S-substituted reconstructed clean monoclinic HfO<sub>2</sub>(001), with 0.9 S per nm² on O sites, recoil ejection of HfS from the surface, outward-normal kick to the whole HfS group incl. shared ligands, 5 Hf-O and 2 S-Hf bonds to the surface, Hf 0.88 Å below the highest atom, 1.06 nm² cell, 0 K, one trajectory, 21.61 eV recoil, departing fragment = kicked atoms plus ligands that stayed on them, minus any that broke away; r2SCAN molecular dynamics; restoring force on the departing fragment at 118.75 fs 1.00 eV/Å; restoring force on the departing fragment at 155.43 fs -0.85 eV/Å; restoring force on the departing fragment at 198.06 fs 0.25 eV/Å; restoring force on the departing fragment at 242.65 fs -0.57 eV/Å